α-cristobalite SiO2(101) with 4.9 single silanols per nm², reaction O-Hf(MeCp)2(OMe)* + H2S → O-Hf(MeCp)2(SH)* + MeOH (co-reactant's ligand exchange; following O-H* + Hf(MeCp)2Me(OMe) → O-Hf(MeCp)2(OMe)* + CH4; the grafted Hf is bonded to one O of the surface), 1.63 nm² cell
functional: r2SCAN+rVV10
d(H–O) at the TS (bond formed): 1.27 angstrom
d(Hf–S) at the TS (bond formed): 3.23 angstrom
transition-state interatomic distance of the S–H bond broken in the reaction: 1.57 angstrom
transition-state interatomic distance of the Hf–O bond broken in the reaction: 2.16 angstrom
lower bound on the size of the imaginary frequency along the reaction coordinate at the TS: 521 cm⁻¹

a-TiO₂ (4.1 OH/nm²) bearing O-MoO₂Cl* from O-H* + MoO₂Cl₂ → O-MoO₂Cl* + HCl, reaction MoO2Cl* + H2 → MoHOCl(OH)*, 1.46 nm² cell
functional: r2SCAN+rVV10
remark: one patch of a glass that a learned potential made; the precursor's own reaction is doubtful
dTS(H–O) of the bond formed in the reaction: 1.29 angstrom
dTS(Mo–H) of the bond formed in the reaction: 1.89 angstrom
interatomic H–H distance at the TS for a bond that breaks: 0.96 angstrom
lower bound for the imaginary normal-mode frequency of the first-order saddle point: 1356 cm⁻¹

OH-terminated amorphous Ta₂O₅ (4.7 OH nm⁻²), reaction C5H13O3Si* + H2 → C5H14O3Si + H* at a full inhibitor layer of trimethoxy(propyl)silane (bound by Si(nPr)(OMe)3 + H* → SiC5H13O2* + CH4O; 1.6 per nm²), 1.27 nm² cell
functional: r2SCAN+rVV10
remark: one patch of a glass that a learned potential made; the slab has a lower form
dTS(H–O) of the bond formed in the reaction: 1.11 angstrom
dTS(H–Ta) of the bond formed in the reaction: 1.94 angstrom
interatomic H–H distance at the TS for a bond that breaks: 1.11 angstrom
O–Ta separation at the saddle point for the bond that breaks: 2.27 angstrom
lower bound for the imaginary normal-mode frequency of the first-order saddle point: 583 cm⁻¹
ZPE correction to ETS (reference: separated reactants): 0.11 eV

Cu₂O(100) with 5.6 bridging OH per 100 Å² (model for the native oxide on copper), reaction RuCp2 → C10H9Ru* + H* (by C-H scission, and then H2O leaves to the gas, taking the surface's OH with it; RuCp2 = bis(cyclopentadienyl)ruthenium), 1.43 nm² cell
functional: r2SCAN+rVV10
dTS(H–O) of the bond formed in the reaction: 1.33 angstrom
dTS(C–Cu) of the bond formed in the reaction: 1.95 angstrom
C–H separation at the saddle point for the bond that breaks: 1.35 angstrom
lower bound for the imaginary normal-mode frequency of the first-order saddle point: 1009 cm⁻¹
ZPE correction to ETS (reference: separated reactants): -0.17 eV

Mo(110) clean surface, reaction OMe* + H* → MeOH (ligand's removal by adsorbed hydrogen; following MeOH → OMe* + H*), 1.12 nm² cell
functional: r2SCAN+rVV10
d(H–O) at the TS (bond formed): 1.18 angstrom
TS bond length r(H–Mo), shortest of 3 bonds broken in the reaction: 2.26 angstrom
length of the longest of 3 scissile H–Mo bonds in the TS geometry: 4.27 angstrom
TS bond length r(O–Mo), shortest of 3 bonds broken in the reaction: 2.24 angstrom
length of the longest of 3 scissile O–Mo bonds in the TS geometry: 3.56 angstrom
lower bound on the size of the imaginary frequency along the reaction coordinate at the TS: 1143 cm⁻¹

OH-terminated amorphous HfO₂ (6.7 OH nm⁻²), reaction C6H11O* + H2O → C6H12O + OH* at a full inhibitor layer of 3-hexyne (bound by hexyne + H* → C6H11*; 2.5 per nm²), 1.19 nm² cell
functional: r2SCAN+rVV10
remark: one patch of a glass that a learned potential made
dTS(H–O) of the bond formed in the reaction: 1.13 angstrom
dTS(O–Hf) of the bond formed in the reaction: 2.27 angstrom
O–H separation at the saddle point for the bond that breaks: 1.30 angstrom
O–Hf separation at the saddle point for the bond that breaks: 2.20 angstrom
lower bound for the imaginary normal-mode frequency of the first-order saddle point: 457 cm⁻¹
ZPE correction to ETS (reference: separated reactants): 0.01 eV

amorphous MoO3 with 4.1 OH per nm² (a model of molybdenum's native oxide), reaction OH* + AcOH → OAc* + H2O (AcOH = acetic acid), 1.46 nm² cell
functional: r2SCAN+rVV10
remark: one patch of a glass that a learned potential made
dTS(H–O) of the bond formed in the reaction: 1.28 angstrom
dTS(Mo–O) of the bond formed in the reaction: 2.06 angstrom
O–H separation at the saddle point for the bond that breaks: 1.12 angstrom
Mo–O separation at the saddle point for the bond that breaks: 2.03 angstrom
lower bound for the imaginary normal-mode frequency of the first-order saddle point: 136 cm⁻¹
ZPE correction to ETS (reference: separated reactants): -0.02 eV

TiN(111), with a full layer of O in the places of the next N, and H on one O in three, carrying the product of O-H* + RuO4 → O* and (RuO4·H)*, reaction RuO3(OH)* + H2 → RuHO2(OH)2*, 0.93 nm² cell
functional: r2SCAN+rVV10
remark: the reference surface relaxed to a lower form
dTS(H–O) of the bond formed in the reaction: 1.46 angstrom
dTS(Ru–H) of the bond formed in the reaction: 1.71 angstrom
interatomic H–H distance at the TS for a bond that breaks: 0.97 angstrom
lower bound for the imaginary normal-mode frequency of the first-order saddle point: 921 cm⁻¹

clean Cu(111) surface, reaction CH3O3S* + H2 → MeSO3H + H* at a full inhibitor layer of methanesulfonic acid (bound by MeSO3H → CH3SO3* + ½ H2; 5.4 per nm²), 1.48 nm² cell
functional: r2SCAN+rVV10
dTS(H–O) of the bond formed in the reaction: 1.28 angstrom
interatomic H–H distance at the TS for a bond that breaks: 1.00 angstrom
smallest of the 3 scissile oxygen–copper bond distances at the transition state: 2.08 angstrom
longest of the 3 scissile O–Cu bond lengths in the TS geometry: 3.22 angstrom
lower bound for the imaginary normal-mode frequency of the first-order saddle point: 957 cm⁻¹
ZPE correction to ETS (reference: separated reactants): 0.07 eV

m-ZrO₂(1̄11) hydroxylated with 4.5 bridging OH nm⁻², reaction EtOH → OEt* + H* (by O-H scission; EtOH = ethanol), 1.33 nm² cell
functional: r2SCAN+rVV10
dTS(H–O) of the bond formed in the reaction: 1.31 angstrom
dTS(O–Zr) of the bond formed in the reaction: 2.19 angstrom
O–H separation at the saddle point for the bond that breaks: 1.12 angstrom
lower bound for the imaginary normal-mode frequency of the first-order saddle point: 240 cm⁻¹

clean, unfunctionalized surface of amorphous Al₂O₃, reaction aniline → NHPh* + H* (by N-H scission), 1.11 nm² cell
functional: r2SCAN+rVV10
remark: one patch of a glass that a learned potential made
dTS(H–O) of the bond formed in the reaction: 1.25 angstrom
dTS(N–Al) of the bond formed in the reaction: 1.93 angstrom
N–H separation at the saddle point for the bond that breaks: 1.31 angstrom
lower bound for the imaginary normal-mode frequency of the first-order saddle point: 1211 cm⁻¹
ZPE correction to ETS (reference: separated reactants): -0.08 eV

amorphous Si₂N₂O (1.7 NH₂/nm², 3.4 OH/nm², 3.4 NH/nm²), reaction O-H* + MoOCl4 → O-MoCl4(OH)*, 1.18 nm² cell
functional: r2SCAN+rVV10
remark: one patch of a glass that a learned potential made; the slab has a lower form
dTS(H–O) of the bond formed in the reaction: 1.16 angstrom
dTS(Mo–O) of the bond formed in the reaction: 1.91 angstrom
O–H separation at the saddle point for the bond that breaks: 1.24 angstrom
lower bound for the imaginary normal-mode frequency of the first-order saddle point: 308 cm⁻¹

hydroxylated β-Ga₂O₃(010) with 5.8 terminal and 5.8 bridging OH/nm², reaction OH* + EtSH → SEt* + H2O (surface group's replacement), 1.37 nm² cell
functional: r2SCAN+rVV10
d(H–O) at the TS (bond formed): 1.31 angstrom
d(Ga–S) at the TS (bond formed): 2.52 angstrom
transition-state interatomic distance of the S–H bond broken in the reaction: 1.58 angstrom
transition-state interatomic distance of the Ga–O bond broken in the reaction: 2.02 angstrom
lower bound on the size of the imaginary frequency along the reaction coordinate at the TS: 877 cm⁻¹

Ru(0001), with a quarter layer of O in hcp hollows (2×2), reaction Ru(EtCp)2 → C14H17Ru* + H* (by C-H scission, with the H going to the surface's O; Ru(EtCp)2 = bis(ethylcyclopentadienyl)ruthenium), 1.01 nm² cell
functional: r2SCAN+rVV10
remark: the saddle covers only part of the step
dTS(H–O) of the bond formed in the reaction: 1.42 angstrom
C–H separation at the saddle point for the bond that breaks: 2.41 angstrom
lower bound for the imaginary normal-mode frequency of the first-order saddle point: 608 cm⁻¹

amorphous WO3 with 4.1 OH per nm² (a model of tungsten's native oxide), reaction O-H* + Ru(acac)2(CO)2 → O-Ru(acac)(CO)2* + Hacac (Ru(acac)2(CO)2 = bis(acetylacetonato)dicarbonylruthenium), 1.46 nm² cell
functional: r2SCAN+rVV10
remark: one patch of a glass that a learned potential made; the saddle covers only part of the step
dTS(H–O) of the bond formed in the reaction: 1.00 angstrom
dTS(Ru–O) of the bond formed in the reaction: 2.80 angstrom
O–H separation at the saddle point for the bond that breaks: 2.44 angstrom
shorter of the two scissile ruthenium–oxygen bond distances at the transition state: 2.10 angstrom
ruthenium–oxygen distance in the transition state for the longer of the two such bonds broken in the reaction: 2.64 angstrom
lower bound for the imaginary normal-mode frequency of the first-order saddle point: 51 cm⁻¹

(0001) facet of wurtzite-type ZnO bearing 5.6 bridging hydroxyl (OH) groups per square nanometer, reaction aniline → NHPh* + H* (by N-H scission), 1.08 nm² cell
functional: r2SCAN+rVV10
remark: the polar slab has an unscreened field
dTS(H–O) of the bond formed in the reaction: 1.20 angstrom
dTS(N–Zn) of the bond formed in the reaction: 2.09 angstrom
N–H separation at the saddle point for the bond that breaks: 1.30 angstrom
lower bound for the imaginary normal-mode frequency of the first-order saddle point: 619 cm⁻¹

AlN(0001) (3 NH₂ + 1 NH₃ on every four surface Al atoms) with the surface product of N-H* + MoO₂Cl₂ → N-MoO₂Cl* + HCl, reaction MoO2Cl* + H2 → MoHOCl(OH)*, 1.00 nm² cell
functional: r2SCAN+rVV10
remark: the polar slab has an unscreened field; the precursor's own reaction is doubtful; the reference surface relaxed to a lower form
dTS(H–O) of the bond formed in the reaction: 1.23 angstrom
dTS(Mo–H) of the bond formed in the reaction: 1.97 angstrom
interatomic H–H distance at the TS for a bond that breaks: 1.05 angstrom
lower bound for the imaginary normal-mode frequency of the first-order saddle point: 1399 cm⁻¹

amorphous Si3N4 with 4.3 NH2 and 4.3 NH per nm², reaction CH3O3S* + H2O → MeSO3H + OH* at a full inhibitor layer of methanesulfonic acid (bound by MeSO3H + NH2* → CH3SO3* + NH3; 3.4 per nm²), 1.16 nm² cell
functional: r2SCAN+rVV10
remark: one patch of a glass that a learned potential made; the slab has a lower form
dTS(H–O) of the bond formed in the reaction: 1.73 angstrom
dTS(O–Si) of the bond formed in the reaction: 2.22 angstrom
O–H separation at the saddle point for the bond that breaks: 0.98 angstrom
O–Si separation at the saddle point for the bond that breaks: 1.81 angstrom
lower bound for the imaginary normal-mode frequency of the first-order saddle point: 140 cm⁻¹
ZPE correction to ETS (reference: separated reactants): 0.11 eV

OH-terminated wz-CoO(0001), 5.7 bridge-bonded OH per nm², a model for cobalt's native oxide, reaction BuSH → SBu* + H* (by S-H scission; BuSH = butanethiol), 1.40 nm² cell
functional: r2SCAN+rVV10
remark: an unconfirmed saddle
dTS(H–O) of the bond formed in the reaction: 2.55 angstrom
dTS(S–Co) of the bond formed in the reaction: 2.43 angstrom
S–H separation at the saddle point for the bond that breaks: 1.34 angstrom
lower bound for the imaginary normal-mode frequency of the first-order saddle point: 55 cm⁻¹

native-oxide model for ruthenium consisting of a disordered RuO₂ layer on Ru(0001) with 3.8 OH per square nanometre, reaction OH* + H2 → H* + H2O, 1.57 nm² cell
functional: r2SCAN+rVV10
remark: one patch of a glass that a learned potential made
dTS(H–O) of the bond formed in the reaction: 1.56 angstrom
dTS(Ru–H) of the bond formed in the reaction: 1.87 angstrom
interatomic H–H distance at the TS for a bond that breaks: 0.86 angstrom
Ru–O separation at the saddle point for the bond that breaks: 1.99 angstrom
lower bound for the imaginary normal-mode frequency of the first-order saddle point: 588 cm⁻¹
ZPE correction to ETS (reference: separated reactants): 0.14 eV

hydroxylated bixbyite Y₂O₃(111) (3.1 bridging OH nm⁻²), reaction OH* + MeSO3H → O3SMe* + H2O (surface group's replacement), 1.94 nm² cell
functional: r2SCAN+rVV10
remark: the saddle covers only a later part of the step; the saddle may be that of another motion
d(H–O) at the TS (bond formed): 0.99 angstrom
d(Y–O) at the TS (bond formed): 4.46 angstrom
transition-state interatomic distance of the O–H bond broken in the reaction: 1.67 angstrom
TS bond length r(Y–O), shortest of 3 bonds broken in the reaction: 2.46 angstrom
length of the longest of 3 scissile Y–O bonds in the TS geometry: 4.29 angstrom
lower bound on the size of the imaginary frequency along the reaction coordinate at the TS: 52 cm⁻¹